Simulation summary

quartz (silica) (P3221, no. 154), C–P complex (C_O–P_Si), net spin 0 μB at charge +3 and 1 μB at charge +2
functional: hybrid DFT (HSE06)
remark: one charge is never the lowest (negative U); the pair isn't bound at some charges; an unsure charge correction; such values missed their lab check
Franck–Condon relaxation energy in charge state +3 after a vertical transition from charge state +2: 1.83 eV
Franck–Condon relaxation energy in charge state +2 after a vertical transition from charge state +3: 2.81 eV

GaN(0001), with OH on three in four of the top Ga atoms and H2O on the rest, reaction O-H* + Si2Cl6 → O-Si(SiCl3)Cl2* + HCl (first ligand exchange; SiCl3 = trichlorosilyl), 1.05 nm² cell
functional: HSE06-D3(BJ)//r2SCAN+rVV10
remark: not checked against measurements; a more strongly bound state lies off this path; other bonds change too; the polar slab has an unscreened field
E_ads before reaction (negative = bound): -0.82 eV

ordered Hf0.5Zr0.5O2 (Pc, no. 7), Ti–Y complex (Ti_Hf–Y_Hf), polar orthorhombic phase, Hf and Zr in alternate (001) planes, charge 0, spin 1/2, about C1 symmetry, nucleus: Hf with 7 O at 2.09 to 2.21 Å, 2.13 Å from the atom with the most spin
functional: hybrid DFT (HSE06)
remark: hardly checked against measurements for such a metal; a lower, rearranged state exists; the isotropic part lacks core polarization
isotropic hyperfine coupling constant of ¹⁷⁷Hf: -17.1 MHz
¹⁷⁷Hf anisotropic hyperfine parameter b (A∥ = a + 2b): -0.52 MHz

Mo-substitutional Ga in freestanding ML 2H-MoSe2
functional: r2SCAN+rVV10 with spin–orbit coupling
remark: such values missed their lab check
(0/+) CTL above the VBM: -0.19 eV
(0/+) CTL below the CBM: 1.65 eV
ε(+1/0) − E_vac: -5.67 eV
(-/0) CTL above the VBM: 0.88 eV
(-/0) CTL below the CBM: 0.59 eV
ε(0/-1) − E_vac: -4.60 eV